Computed values

tetragonal Pt2GdGe2 in P4/nmm, no. 129 by DFT-PBEsol → density of states within about 0.4 eV of the Fermi level 0.759 states/eV per atom, spin polarisation near the Fermi level -34.07 %, largest spin moment on one atom 6.992 μB